With HISS, we obtain for interstitial H in amorphous In-Ga-Zn-O with an In:Ga:Zn atomic ratio of 1:1:2 (averaged over sites) (remark: a learned potential made the glass; not checked against measurements) an E_m,min for one proton hop to another O, q = +1 of 0.79 eV.

With DFT-HSE06, we obtain for an O vacancy in amorphous In2O3 (mean over 12 sites with 3 In around the O site) (remark: a learned potential made the glass; not checked against measurements) a lowest single-step vacancy migration energy, charge state +2 of 0.69 eV.

With DFT-HSE06, we obtain for V_O in a-In-Zn-O (In:Zn = 1:5) (site-averaged, N = 11, O-site neighbors: 4 Zn) (remark: a learned potential made the glass; not checked against measurements) a lowest single-step vacancy migration energy, charge state +2 of 0.75 eV.

With DFT-r2SCAN, we obtain for interstitial H in amorphous In-Ga-Zn oxide (In:Ga:Zn = 2:1:3) (mean over sites) (remark: a learned potential made the glass; not checked against measurements) an E_m,min for one proton hop to another O, q = +1 of 0.54 eV.